When V_O containing one H in amorphous In_3W_1Zn_2O_x (averaged across sites) is calculated with HISS + transition-state theory with r2SCAN prefactors (remark: a learned potential made the glass; not checked against measurements), the log10 of the lowest-barrier hop's rate per second (charge +1, from H on metal to a hydroxyl, at 100 °C) is -2.9, the log10 of the lowest-barrier hop's rate per second (charge +1, from H on metal to a hydroxyl, at 250 °C) is 1.6 and the log10 of the lowest-barrier hop's rate per second (charge +1, from H on metal to a hydroxyl, at 400 °C) is 4.2.

We ran HISS + transition-state theory with r2SCAN prefactors on the molecular H2 interstitial defect in a-In2O3 (averaged over void-adjacent sites) (remark: a learned potential made the glass; not checked against measurements) and found that its log10 of the lowest-barrier hop's rate per second (charge 0, H2 moves to another place, at 100 °C) is 2.7, its log10 of the lowest-barrier hop's rate per second (charge 0, H2 moves to another place, at 250 °C) is 5.5 and its log10 of the lowest-barrier hop's rate per second (charge 0, H2 moves to another place, at 400 °C) is 7.0.

We ran DD-PBE0 + transition-state theory with r2SCAN prefactors on (N2)_i in a-GaZnO (Ga:Zn = 1:1) (averaged over void-adjacent sites) (remark: a learned potential made the glass; not checked against measurements; a lower hop is often missed; one hop doesn't show how mobile it is) and found that its log10 of the lowest-barrier hop's rate per second (charge 0, N2 moves to another place, at 100 °C) is -8.8, its log10 of the lowest-barrier hop's rate per second (charge 0, N2 moves to another place, at 250 °C) is -2.8 and its log10 of the lowest-barrier hop's rate per second (charge 0, N2 moves to another place, at 400 °C) is 0.5.

When interstitial hydrogen in amorphous indium scandium oxide (In:Sc = 5:1) (averaged across sites) is calculated with HSE06 + transition-state theory with r2SCAN prefactors (remark: a learned potential made the glass; not checked against measurements), the log10 of the lowest-barrier hop's rate per second (charge +1, the proton moves to another O, at 100 °C) is 5.5, the log10 of the lowest-barrier hop's rate per second (charge +1, the proton moves to another O, at 250 °C) is 7.6 and the log10 of the lowest-barrier hop's rate per second (charge +1, the proton moves to another O, at 400 °C) is 8.8.

We ran DD-PBE0 + transition-state theory with r2SCAN prefactors on interstitial hydrogen in amorphous indium lanthanum oxide (In:La = 5:1) (averaged across sites) (remark: a learned potential made the glass; not checked against measurements; a larger cell would probably lower r2SCAN's barrier at some sites) and found that its log10 of the lowest-barrier hop's rate per second (charge -1, from H on metal to a hydroxyl, at 100 °C) is -0.8, its log10 of the lowest-barrier hop's rate per second (charge -1, from H on metal to a hydroxyl, at 250 °C) is 3.1 and its log10 of the lowest-barrier hop's rate per second (charge -1, from H on metal to a hydroxyl, at 400 °C) is 5.3.

When interstitial O in amorphous InGaZnO4 (cooled at 270 K/ps) (mean over sites) is calculated with HSE06 (relaxed in HSE06) + transition-state theory with r2SCAN prefactors (remark: a learned potential made the glass; not checked against measurements; it may sooner change its charge at most sites; a lower hop is often missed), the log10 of the lowest-barrier hop's rate per second (charge 0, the O-O bond passes to another pair of O, at 100 °C) is -5.9, the log10 of the lowest-barrier hop's rate per second (charge 0, the O-O bond passes to another pair of O, at 250 °C) is -0.5 and the log10 of the lowest-barrier hop's rate per second (charge 0, the O-O bond passes to another pair of O, at 400 °C) is 2.5.

We ran r2SCAN + transition-state theory on an O vacancy holding one H in amorphous In-Y oxide (In:Y = 5:1) (mean over sites) (remark: a learned potential made the glass; not checked against measurements; in r2SCAN it would probably ionise first at some sites) and found that its log10 of the lowest-barrier hop's rate per second (charge +1, from H on metal to a hydroxyl, at 100 °C) is -1.5, its log10 of the lowest-barrier hop's rate per second (charge +1, from H on metal to a hydroxyl, at 250 °C) is 2.7 and its log10 of the lowest-barrier hop's rate per second (charge +1, from H on metal to a hydroxyl, at 400 °C) is 5.1.

When interstitial fluorine in amorphous indium zinc oxide (In:Zn = 5:1) (averaged across sites) is calculated with DD-PBE0 + transition-state theory with r2SCAN prefactors (remark: a learned potential made the glass; not checked against measurements; a lower hop is often missed; one hop doesn't show how mobile it is), the log10 of the lowest-barrier hop's rate per second (charge -1, F moves to another place, at 100 °C) is -0.5, the log10 of the lowest-barrier hop's rate per second (charge -1, F moves to another place, at 250 °C) is 3.3 and the log10 of the lowest-barrier hop's rate per second (charge -1, F moves to another place, at 400 °C) is 5.5.

When a single H substituting for one O in amorphous In–Al oxide of composition In:Al = 2:1 (averaged across sites) is calculated with HSE06 + transition-state theory with r2SCAN prefactors (remark: a learned potential made the glass; not checked against measurements; in r2SCAN it would probably ionise first at some sites), the log10 of the lowest-barrier hop's rate per second (charge +1, H moves among the metals, at 100 °C) is -3.1, the log10 of the lowest-barrier hop's rate per second (charge +1, H moves among the metals, at 250 °C) is 1.6 and the log10 of the lowest-barrier hop's rate per second (charge +1, H moves among the metals, at 400 °C) is 4.2.

We ran DD-PBE0 + transition-state theory with r2SCAN prefactors on V_O in a-In-Sn-Zn-O (In:Sn:Zn = 4:1:1) (averaged across sites) (remark: a learned potential made the glass; not checked against measurements; leaves out hops that are too fast for the theory, which lowers the mean) and found that its log10 of the lowest-barrier hop's rate per second (charge +2, the vacancy moves, at 100 °C) is 3.7, its log10 of the lowest-barrier hop's rate per second (charge +2, the vacancy moves, at 250 °C) is 6.4 and its log10 of the lowest-barrier hop's rate per second (charge +2, the vacancy moves, at 400 °C) is 7.9.

When a single H substituting for one O in amorphous Sn–Zn oxide of composition Sn:Zn = 1:2 (averaged across sites) is calculated with HSE06 (relaxed in HSE06) + transition-state theory with r2SCAN prefactors (remark: a learned potential made the glass; not checked against measurements), the log10 of the lowest-barrier hop's rate per second (charge +1, from H on metal to a hydroxyl, at 100 °C) is 0.8, the log10 of the lowest-barrier hop's rate per second (charge +1, from H on metal to a hydroxyl, at 250 °C) is 4.3 and the log10 of the lowest-barrier hop's rate per second (charge +1, from H on metal to a hydroxyl, at 400 °C) is 6.3.

We ran HSE06 (relaxed in HSE06) + transition-state theory with r2SCAN prefactors on an O vacancy that has trapped two H in amorphous In–Ga–Zn oxide of composition In:Ga:Zn = 3:2:1 (averaged across sites) (remark: a learned potential made the glass; not checked against measurements; in r2SCAN it would probably ionise first at some sites) and found that its log10 of the lowest-barrier hop's rate per second (charge 0, from two H on metals to one H on metal and a hydroxyl, at 100 °C) is -2.5, its log10 of the lowest-barrier hop's rate per second (charge 0, from two H on metals to one H on metal and a hydroxyl, at 250 °C) is 1.9 and its log10 of the lowest-barrier hop's rate per second (charge 0, from two H on metals to one H on metal and a hydroxyl, at 400 °C) is 4.4.

When interstitial F in non-crystalline Ga2O3 (averaged across sites) is calculated with DD-PBE0 + transition-state theory with r2SCAN prefactors (remark: a learned potential made the glass; not checked against measurements; a lower hop is often missed; one hop doesn't show how mobile it is), the log10 of the lowest-barrier hop's rate per second (charge -1, F moves to another place, at 100 °C) is -0.4, the log10 of the lowest-barrier hop's rate per second (charge -1, F moves to another place, at 250 °C) is 3.4 and the log10 of the lowest-barrier hop's rate per second (charge -1, F moves to another place, at 400 °C) is 5.5.

When a single H substituting for one O in amorphous In–Ti oxide of composition In:Ti = 5:1 (averaged across sites) is calculated with r2SCAN + transition-state theory (remark: a learned potential made the glass; not checked against measurements; in r2SCAN it would probably ionise first at some sites), the log10 of the lowest-barrier hop's rate per second (charge +1, H moves among the metals, at 100 °C) is -5.9, the log10 of the lowest-barrier hop's rate per second (charge +1, H moves among the metals, at 250 °C) is -0.5 and the log10 of the lowest-barrier hop's rate per second (charge +1, H moves among the metals, at 400 °C) is 2.6.

We ran r2SCAN + transition-state theory on F_i in a-In-Ga-Zn-O (In:Ga:Zn = 2:2:1) (averaged across sites) (remark: a learned potential made the glass; not checked against measurements; a lower hop is often missed; one hop doesn't show how mobile it is) and found that its log10 of the lowest-barrier hop's rate per second (charge -1, F moves to another place, at 100 °C) is 1.2, its log10 of the lowest-barrier hop's rate per second (charge -1, F moves to another place, at 250 °C) is 4.5 and its log10 of the lowest-barrier hop's rate per second (charge -1, F moves to another place, at 400 °C) is 6.3.

We ran HISS + transition-state theory with r2SCAN prefactors on substitutional F at the O site in a-InGaZnO with In:Ga:Zn = 1:3:2 (averaged across sites) (remark: a learned potential made the glass; not checked against measurements; a lower hop is often missed; one hop doesn't show how mobile it is) and found that its log10 of the lowest-barrier hop's rate per second (charge +1, F moves to another place, at 100 °C) is -10.6, its log10 of the lowest-barrier hop's rate per second (charge +1, F moves to another place, at 250 °C) is -3.9 and its log10 of the lowest-barrier hop's rate per second (charge +1, F moves to another place, at 400 °C) is -0.2.